DFT results

Calculations on a Ga atom (bonded to 4 O; 3.65 Å from the defect) at an O vacancy holding one H (charge +1; as H on metal; the missing O was bonded to 2 Ga and 1 Zn; nearest metals Ga at 1.8 Å, Zn at 2.0 Å, Ga at 3.1 Å, Ga at 3.5 Å and Zn at 3.6 Å) in Ga-Zn-O in the amorphous phase (Ga:Zn at. ratio 1:1) with LAK on r²SCAN geometries (remark: such values missed their lab check; a learned potential made the glass) yield a quadrupole coupling C_Q of ⁷¹Ga of -9.2 MHz.
Calculations on a Ga atom (bonded to 4 O at 1.80 to 1.86 Å) in In-Ga-O in the amorphous phase (In:Ga at. ratio 1:5) (sample 8, generated by quenching, no defect introduced) with HSE06 on r²SCAN geometries (remark: such values missed their lab check; a learned potential made the glass) yield a quadrupole coupling C_Q of ⁷¹Ga of 20.3 MHz.